We ran r2SCAN+rVV10 on the short-circuited Mo(110)/Pca2_1-Hf0.5Zr0.5O2(001)/Mo(110) heterostructure (8 cation planes thick, ordered alloy, bcc Mo strained to fit the film, abrupt single-domain model, polarization counted from cubic fluorite, polarized from bottom to top, with one O vacancy in the outermost layer at the bottom interface, one per 79 Å², neutral cell, planes counted from the interface that the polarization points away from) (remark: not checked against measurements) and found that its N(EF) in cation plane 1 is 0.11 per eV per cation, its N(EF) in cation plane 2 is 0.0069 per eV per cation, its N(EF) in cation plane 3 is 0.00039 per eV per cation, its N(EF) in cation plane 4 is 3.3e-05 per eV per cation, its N(EF) in cation plane 5 is 5.2e-05 per eV per cation and its N(EF) in cation plane 6 is 0.00067 per eV per cation.